Task: estimate the DFT (PBEsol) result for Mg2SnSiN4 (I-4) (-1% biaxial strain in the (001) plane).
Answer: volume 12 Å³ per atom

Q: What does DFT (PBE) give for InAl2P3 (Pmm2) (+1% uniaxial strain along [010])?
A: The calculated smallest direct gap is 1.555 eV.

Q: What does PET-OMat-S+D3(BJ) (machine-learned potential) give for zirconium titanate (Cm) (remark: doubtful)?
A: The volume is 14 Å³ per atom.

Task: estimate the r²SCAN+D3(BJ) result for caesium lead fluoride (Pm-3m) (on the lattice of CsCaF3) (remark: doubtful).
Answer: hole mass (harmonic mean over directions) 0.237 m_e